EAM (force field) gives Ag₉Cu (P4/m, #83) (+3% biaxial strain in the (100) plane, other dimensions held) a strain energy Es of 20.03 meV per atom and a mean in-plane normal stress in the tension-positive convention of 5.862 GPa.
mBJ gives AgAlLiS₄Tl (I4̄, #82) a hole eff. mass (directional harmonic avg.) of 2.055 m_e.
DFT (r2SCAN) predicts that N₃OTi₄ (Cmmm, #65) (on the lattice of Ti4C3O) has an average DOS within approximately ±0.2 eV of the Fermi level of 0.396 states/eV per atom.
DFT-LDA predicts that Ti6GaSi (P-6m2) has a cell volume per atom of 14.9 Å³/atom.
DFT (r2SCAN) predicts that Ag₂O (Imma, #74) has a unit-cell parameter a of 7.293 angstrom, a unit-cell parameter b of 8.484 angstrom, a c of 3.193 angstrom, a mass density of 7.790 g/cm³ and an average nearest-neighbour interatomic distance of 2.141 angstrom. In experiments on Ag2O (Pn-3m), the density is 7143 kg/m³ (290 K).
DFT (r2SCAN) gives Ca2ScTaO6 (P4/mmm) a computed bandgap of 2.37 eV.
HSE06+D3 gives MgTe (P3̄m1, #164) a unit-cell parameter a of 4.633 angstrom, a c of 7.110 angstrom, a mass density of 3.817 g/cm³, an average nearest-neighbour interatomic distance of 2.775 angstrom and a minimum distance from Mg to any other atom of 2.775 angstrom. As measured, MgTe (phase not stated) has a density of 3.86 g/cm³.
DFT (r2SCAN) gives Co₂Fe₂Ni₅Pt₄ (Cm, #8) a magnetization M of 1.18 Bohr magnetons per atom.